First-principles data

Compound; Symmetry; System; Functional; Computed E_gap [eV]
AlPS4; #82; +0.5% biaxial strain in the (001) plane; OFR2; 2.35